Crystal, System, Functional, Remark, Result
Al(acac)(CH3) adsorbed on Al-terminated θ-CuAl2(001), acac: acetylacetonate, rev-vdW-DF2, -, work function change on adsorption (one adsorbate per 1.46 nm²) -0.34 eV; highest harmonic wavenumber of the adsorbate 3058 cm-1
CHF3 adsorbed on bare Ti(0001), "coverage 0.84 per nm², intact", r²SCAN+rVV10, the slab's magnetism is unchecked; the slab's magnetism is probably much exaggerated, work function change on adsorption -0.09 eV; magnitude of the adsorbate's Hirshfeld spin moment 0.15 μB